- non-crystalline Al2O3 with 7.2 surface OH groups per square nanometer, reaction C3H9OSi* + H* → C3H10OSi at a full inhibitor layer of hexamethyldisilazane (bound by SiMe3(NHSiMe3) + H* → SiC3H9* + SiC3H11N; 2.7 per nm²), lateral cell area: 1.11 nm²: transition-state theory on HSE06-D3(BJ)//r²SCAN+rVV10 (remark: r2SCAN+rVV10 missed its lab check on layers' densities and losses; one patch of a glass that a learned potential made; the slab has a lower form) Arrhenius E_a,fwd at 250 °C 0.39 eV, log10 of the forward rate constant in s⁻¹ at 250 °C 9.2, log k_b (base 10, backward reaction, s⁻¹) at 250 °C 12.5, E_A (Arrhenius) for volatile product desorption at 250 °C 1.07 eV, log10(k_des/s⁻¹) of the gaseous product at 250 °C 8.4
- amorphous Si3N4 with 4.3 NH2 and 4.3 NH per nm², reaction CH3O3S* + H* → MeSO3H at a full inhibitor layer of methanesulfonic acid (bound by MeSO3H + NH2* → CH3SO3* + NH3; 3.4 per nm²), 1.16 nm² cell: transition-state theory on HSE06-D3(BJ)//r²SCAN+rVV10 (remark: r2SCAN+rVV10 missed its lab check on layers' densities and losses; a lower path may exist; its edge-sharing tetrahedra may be unusually reactive; one patch of a glass that a learned potential made; the slab has a lower form) Arrhenius E_a,fwd at 250 °C 3.28 eV, log10 of the forward rate constant in s⁻¹ at 250 °C -18.0, log k_b (base 10, backward reaction, s⁻¹) at 250 °C 11.8
- amorphous HfO2 with 6.7 OH per nm², reaction C6H9* + H* → BuCCH at a full inhibitor layer of 1-hexyne (bound by BuCCH + OH* → C6H9* + H2O; 5.0 per nm²), 1.19 nm² cell: transition-state theory on HSE06-D3(BJ)//r²SCAN+rVV10 (remark: r2SCAN+rVV10 missed its lab check on layers' densities and losses; one patch of a glass that a learned potential made; the reference surface relaxed to a lower form) Arrhenius E_a,fwd at 250 °C 0.69 eV, log10 of the forward rate constant in s⁻¹ at 250 °C 6.9, log k_b (base 10, backward reaction, s⁻¹) at 250 °C 6.0, log10(k_des/s⁻¹) of the gaseous product at 250 °C 12.8
- non-crystalline SiO2 with 4.1 surface OH groups per square nanometer, reaction CH3O3S* + H* → MeSO3H at a full inhibitor layer of methanesulfonic acid (bound by MeSO3H + OH* → CH3SO3* + H2O; 3.4 per nm²), lateral cell area: 1.45 nm²: transition-state theory on r²SCAN+rVV10 (remark: this method missed its lab check on layers' densities and losses; one patch of a glass that a learned potential made; the products lie above the transition state; the slab has a lower form) Arrhenius E_a,fwd at 250 °C 1.01 eV, log10 of the forward Arrhenius prefactor in s⁻¹ at 250 °C 12.1, log10 of the forward rate constant in s⁻¹ at 250 °C 2.4
- clean Ru(0001) surface, reaction CH3S* → CH3* + S* at a full inhibitor layer of methanethiol (bound by MeSH → CH3S* + ½ H2; 6.3 per nm²), lateral cell area: 1.57 nm²: transition-state theory on rev-vdW-DF2//r²SCAN+rVV10 (remark: r2SCAN+rVV10 missed its lab check on layers' densities and losses) Arrhenius E_a,fwd at 250 °C 0.58 eV, log10 of the forward rate constant in s⁻¹ at 250 °C 7.1, log10 of the forward turnover frequency in s⁻¹ at 250 °C, neglecting the reverse reaction 7.1
- clean Mo(110) surface, reaction CH3S* → CH3* + S* at a full inhibitor layer of methanethiol (bound by MeSH → CH3S* + ½ H2; 7.8 per nm²), lateral cell area: 1.54 nm²: transition-state theory on rev-vdW-DF2//r²SCAN+rVV10 (remark: r2SCAN+rVV10 missed its lab check on layers' densities and losses) Arrhenius E_a,fwd at 250 °C 0.60 eV, log10 of the forward rate constant in s⁻¹ at 250 °C 7.3, log10 of the forward turnover frequency in s⁻¹ at 250 °C, neglecting the reverse reaction 7.3